DFT results

AlBr3 on Al-terminated Al3Ti(110)
functional: optB88-vdW//rev-vdW-DF2
remark: the same calculation in rev-vdW-DF2 missed its lab check
energy of adsorption (negative = exothermic): -2.18 eV
formation energy referenced to solid Al and gas-phase HBr and H2: -5.44 eV

α-quartz silicon dioxide, O self-interstitial, charge +1, spin 1/2, about C1 symmetry, nucleus: Si with 4 O at 1.58 to 1.77 Å, 2.65 Å from the atom with the most spin
functional: PBEsol on HSE06 geometries
remark: the isotropic part lacks core polarization
isotropic hyperfine constant a(²⁹Si): 12.7 MHz
²⁹Si anisotropic HFCC A_aniso (A∥ = A_iso + 2A_aniso): -0.56 MHz

dissociative electron ionisation of an isolated GaCl2(NH2) molecule into GaCl2⁺, neutral NH2 and 2 outgoing electrons
functional: r2SCAN-D4//ωB97X-D3(BJ)
remark: not checked against measurements
0 K thermochemical threshold energy: 11.73 eV

bare amorphous InGaZnO4 substrate, O atom (bonded to C and Si; O-C 1.42 Å, O-Si 1.64 Å) of intact adsorbed Si(OEt)4, adsorbed at an areal density of 0.86/nm²
functional: r2SCAN on r2SCAN+rVV10 geometries
remark: one small patch, and a learned potential made the glass; at best metastable, as a reacted form is lower
ground-state partial charge on O from Bader analysis: -1.38 e
q_Bader(O) with the core hole (hole charge included): -0.78 e
number of electrons gained by the adsorbate on core-hole formation from Bader analysis, which overestimates the charge transfer: 0.15